{"formula": "CaTiPd2", "sg": "P4/mmm", "xc": "DFT-r2SCAN", "density of states at the Fermi energy [per eV per atom]": 0.72}